TaNb2W3C5 in Cm, No. 8
functional: revPBE
remark: doubtful: it includes the strain energy of another functional's geometry
ΔH_f: -0.29 eV atom⁻¹

Mn2PtNi9 in Cmmm, No. 65
functional: SevenNet-0 (machine-learned potential)
ΔH_f: -0.07 eV atom⁻¹

InGaSSe in R3m, No. 160
functional: MACE-MPA-0 (machine-learned potential)
remark: doubtful: it includes the strain energy of another functional's geometry
ΔH_f: -0.53 eV atom⁻¹

Al3GaO6 in Cm, No. 8
functional: MACE-MPA-0 (machine-learned potential)
ΔH_f: -2.87 eV atom⁻¹

rucklidgeite (PbBi2Te4) in R-3m
functional: r2SCAN+rVV10
remark: doubtful: it includes the strain energy of another functional's geometry
ΔH_f: -0.34 eV atom⁻¹
observed: formation enthalpy = -150 kJ/mol, or -0.222 eV/atom

Ga5P4As in I-4, No. 82
functional: DFT-PBE
ΔH_f: -0.41 eV atom⁻¹

HfTiN in Pmn21, No. 31
functional: DFT-PBE
ΔH_f: -1.25 eV atom⁻¹

ZrNCl in R-3m, No. 166
functional: r2SCAN+rVV10
ΔH_f: -2.22 eV atom⁻¹